Simulation summary

We ran r2SCAN shifted to the HSE06 gap on BaCe2MnN4 (space group Cmcm, #63) and found that its refractive index in the long-wavelength limit is 3.25, its high-frequency dielectric constant is 10.6, its index of refraction n for 589 nm light is 3.60, its long-wavelength refractive-index anisotropy is 0.340, its birefringence value (Δn) at λ = 589 nm is 0.291 and its direct-transition absorption onset at α = 1 × 10⁴ cm⁻¹ is 1.15 eV.

When SrZnBe2F8 (space group C2/m, #12) is calculated with DFT-r2SCAN, the mean Bader basin volume V_Bader of Sr is 17.4 Å3, the mean Bader basin volume V_Bader of Zn is 8.5 Å3, the mean Bader basin volume V_Bader of Be is 1.3 Å3 and the mean Bader basin volume V_Bader of F is 15.0 Å3.

We ran r2SCAN+U+rVV10 on Pb2CuCl6 (space group P21/c, #14) and found that its formation energy from the elements is -1.17 eV atom⁻¹.

When CaBiO3 (space group C2/c) is calculated with DFT-r2SCAN, the bulk modulus K is 121 GPa.